| Formula | Space group | System | Functional | Work function [eV] |
|---|---|---|---|---|
| La4Sc(110) surface | I4/mmm | 5.1 Å thick layer | hybrid DFT (HSE06) | 2.6 |